Computed values

Calculations on Cr₂CSn (space group P6₃/mmc) with PBEsol yield a density ρ of 7.783 g/cm3, a ⟨dNN⟩ of 2.193 Å, a cell length a of 3.056 Å, a lattice parameter c of 12.39 Å and a mean distance between the chromium site and the 3 closest atoms of 1.990 Å.
Calculations on HfTi3CN2 (space group Imm2) with r2SCAN yield a density ρ of 7.281 g/cm3, a ⟨dNN⟩ of 2.103 Å, a cell length a of 4.308 Å, a lattice parameter b of 4.424 Å, a lattice parameter c of 8.666 Å and an average distance from the Ti site to its first coordination shell of 2.165 Å.
Calculations on intermetallic YAu₂ (space group I4/mmm) with PBEsol yield a density ρ of 13.26 g/cm3, a ⟨dNN⟩ of 2.974 Å, a cell length a of 3.679 Å, a lattice parameter c of 8.938 Å and a mean distance between the yttrium site and the 10 closest atoms of 2.993 Å. In experiments on YAu2 (I4/mmm), a = 3.691, c = 8.959 Å (MoSi2 type).
Calculations on SrSnHgO₂Cl₂ (space group Cm) with PBEsol yield a density ρ of 5.798 g/cm3, a ⟨dNN⟩ of 2.383 Å, a cell length a of 11.72 Å, a lattice parameter b of 3.831 Å and an interaxial angle β in the conventional cell of 122.7 degrees.
With HSE06, we obtain for CdSnSeO6 (space group P312) a density ρ of 6.179 g/cm3, a ⟨dNN⟩ of 1.886 Å, a cell length a of 5.103 Å, a lattice parameter c of 4.838 Å and a mean distance between the tin site and the 6 closest atoms of 2.044 Å.
With r2SCAN, we obtain for In₃Al₂N₄Sb (space group R3m) a density ρ of 5.798 g/cm3, a ⟨dNN⟩ of 2.090 Å, a cell length a of 3.283 Å, a lattice parameter c of 53.05 Å and a mean distance between the nitrogen site and the 4 closest atoms of 2.051 Å.
Calculations on Na2YKI5Br (space group P1) with HSE06 yield a density ρ of 3.484 g/cm3, a ⟨dNN⟩ of 3.043 Å, a cell length a of 8.035 Å, a lattice parameter b of 8.028 Å, a lattice parameter c of 8.664 Å and a mean distance between the potassium site and the 3 closest atoms of 3.411 Å.
With r2SCAN, we obtain for Be₂CdZnTe₄ (beryllium cadmium zinc telluride) (space group I-4) a density ρ of 5.467 g/cm3, a ⟨dNN⟩ of 2.530 Å, a cell length a of 6.031 Å, a lattice parameter c of 11.79 Å and a mean distance between the beryllium site and the 4 closest atoms of 2.468 Å.
Calculations on GaSi₂Ge (space group R3m) with r2SCAN yield a density ρ of 4.556 g/cm3, a ⟨dNN⟩ of 2.604 Å, a cell length a of 3.741 Å, a lattice parameter c of 17.91 Å and a mean distance between the silicon site and the 7 closest atoms of 2.666 Å.
Calculations on Nb₅Mo₃C₄ (niobium molybdenum carbide) (space group Cm) with r2SCAN yield a density ρ of 8.227 g/cm3, a ⟨dNN⟩ of 2.144 Å, a cell length a of 10.76 Å, a lattice parameter b of 6.223 Å, a lattice parameter c of 4.827 Å and an interaxial angle β in the conventional cell of 90.45 degrees.
With r2SCAN, we obtain for V6AlGe (space group Pm-3) a density ρ of 6.243 g/cm3, a ⟨dNN⟩ of 2.449 Å, a cell length a of 4.759 Å and a mean distance between the vanadium site and the 14 closest atoms of 2.765 Å.
With r2SCAN, we obtain for PtF₃ (platinum fluoride) (space group R-3c) a density ρ of 7.635 g/cm3, a ⟨dNN⟩ of 2.045 Å and an average bond length from Pt to its 6 closest atoms of 2.045 Å.
With r2SCAN, we obtain for InGa₃Sb₂As₂ (space group Pmm2) a density ρ of 5.484 g/cm3, a ⟨dNN⟩ of 2.550 Å, a cell length a of 4.233 Å, a lattice parameter b of 8.518 Å, a lattice parameter c of 6.023 Å and an average bond length from As to its 4 closest atoms of 2.545 Å.
With r2SCAN+rVV10, we obtain for ZrTi₂SSe₅ (space group P3m1) a density ρ of 4.966 g/cm3, a ⟨dNN⟩ of 2.571 Å, a cell length a of 3.612 Å, a lattice parameter c of 18.16 Å and a mean distance between the titanium site and the 6 closest atoms of 2.566 Å.
With r2SCAN, we obtain for KLi₂SbS₄ (space group I-42m) a density ρ of 2.619 g/cm3, a ⟨dNN⟩ of 2.494 Å, a cell length a of 6.724 Å, a lattice parameter c of 8.496 Å and a mean distance between the antimony site and the 4 closest atoms of 2.343 Å.
With HSE06, we obtain for Na2LiInI4 (space group I4/mmm) a density ρ of 3.959 g/cm3, a ⟨dNN⟩ of 3.088 Å, a cell length a of 6.661 Å, a lattice parameter c of 12.77 Å and a mean distance between the indium site and the 6 closest atoms of 3.392 Å.
With r2SCAN, we obtain for VGeS₄ (space group I4₁md) a density ρ of 3.668 g/cm3, a ⟨dNN⟩ of 2.286 Å, a cell length a of 8.058 Å, a lattice parameter c of 7.023 Å, an average bond length from V to its 6 closest atoms of 2.340 Å and an average bond length from Ge to its 6 closest atoms of 2.435 Å.
Calculations on Al₂Ga₂N₂PAs (space group Fmm2) with r2SCAN yield a density ρ of 4.363 g/cm3, a ⟨dNN⟩ of 2.082 Å, a cell length a of 7.034 Å, a lattice parameter b of 7.155 Å, a lattice parameter c of 9.901 Å and an average bond length from Ga to its 4 closest atoms of 2.194 Å.
With r2SCAN, we obtain for MgZn2S3 (space group P-3m1) a density ρ of 4.169 g/cm3, a ⟨dNN⟩ of 2.545 Å, a cell length a of 3.615 Å, a lattice parameter c of 8.841 Å and a mean distance between the sulfur site and the 6 closest atoms of 2.555 Å.
Calculations on Be2Zn2STe3 (space group Pm) with r2SCAN yield a density ρ of 5.031 g/cm3, a ⟨dNN⟩ of 2.336 Å, a cell length a of 6.972 Å, a lattice parameter b of 4.045 Å, a lattice parameter c of 6.995 Å and an interaxial angle β in the conventional cell of 109.4 degrees.
With HSE06, we obtain for Mg₃Zn₂HgS₆ (magnesium zinc mercury sulfide) (space group P3m1) a density ρ of 3.702 g/cm3, a ⟨dNN⟩ of 2.412 Å, a cell length a of 3.982 Å, a lattice parameter c of 19.49 Å and a mean distance between the zinc site and the 4 closest atoms of 2.394 Å.
With r2SCAN, we obtain for Ba₃Sc₄O₉ (barium scandium oxide) (space group R-3) a density ρ of 5.302 g/cm3, a ⟨dNN⟩ of 2.195 Å, a cell length a of 5.791 Å, a lattice parameter c of 23.80 Å and a mean distance between the scandium site and the 6 closest atoms of 2.132 Å.
Calculations on Ba₃Y₂S₆ (barium yttrium sulfide) (space group I4/mmm) with r2SCAN yield a density ρ of 3.870 g/cm3, a ⟨dNN⟩ of 2.733 Å, a cell length a of 5.173 Å, a lattice parameter c of 25.08 Å and a mean distance between the yttrium site and the 5 closest atoms of 2.619 Å.
Calculations on Na₄HClBr₂ (space group P2/m) with HSE06 yield a density ρ of 2.587 g/cm3, a ⟨dNN⟩ of 2.774 Å, a cell length a of 6.970 Å, a lattice parameter b of 4.038 Å, a lattice parameter c of 6.964 Å and an interaxial angle β in the conventional cell of 109.3 degrees.
With r2SCAN, we obtain for MgPbBeSnTe₄ (space group P2/m) a density ρ of 6.436 g/cm3, a ⟨dNN⟩ of 2.929 Å, a cell length a of 7.423 Å, a lattice parameter b of 4.244 Å, a lattice parameter c of 7.524 Å and an interaxial angle β in the conventional cell of 108.8 degrees.
Calculations on Li5AuCu4 (space group Cmmm) with r2SCAN yield a density ρ of 6.054 g/cm3, a ⟨dNN⟩ of 2.573 Å, a cell length a of 3.722 Å, a lattice parameter b of 19.25 Å, a lattice parameter c of 3.719 Å and a mean distance between the gold site and the 12 closest atoms of 2.754 Å.
With r2SCAN, we obtain for tetragonal PbTiO3 (space group P4mm) (-1.2% uniaxial strain along [100]) a density ρ of 7.642 g/cm3, a ⟨dNN⟩ of 1.989 Å, a shortest Pb–X distance (X in the first shell) of 2.486 Å, a first-shell Pb bond distance (max.) of 2.799 Å and an average strain perpendicular to the loading direction of 1.134 %. As measured, unstrained PbTiO3 (P4mm) has a density of 7.9 g/cm³ (single crystal).
Calculations on Al2Se3 (space group R-3c) with r2SCAN yield a density ρ of 4.703 g/cm3, a ⟨dNN⟩ of 2.521 Å, a cell length a of 6.406 Å, a lattice parameter c of 17.34 Å and a mean distance between the aluminum site and the 6 closest atoms of 2.561 Å. Measurements on Al2Se3 (α) find a density of 3.91 g/cm³.
Calculations on NaGeAs (space group P3m1) with r2SCAN yield a density ρ of 4.023 g/cm3, a ⟨dNN⟩ of 2.690 Å, a cell length a of 3.772 Å, a lattice parameter c of 5.711 Å and a mean distance between the sodium site and the 6 closest atoms of 3.123 Å.
Calculations on In₂S₂Se (space group Cc) with r2SCAN (remark: doubtful: two programs disagree under PBEsol) yield a density ρ of 4.389 g/cm3.
Calculations on Ba2Ag (space group P-3m1) with r2SCAN yield a density ρ of 4.019 g/cm3, a ⟨dNN⟩ of 3.345 Å, a cell length a of 4.830 Å, a lattice parameter c of 7.824 Å and a mean distance between the silver site and the 6 closest atoms of 3.345 Å.
With HSE06, we obtain for double perovskite Ba₂MgTeO₆ a density ρ of 6.497 g/cm3, a ⟨dNN⟩ of 2.135 Å, a cell length a of 8.114 Å and a mean distance between the barium site and the 12 closest atoms of 2.871 Å.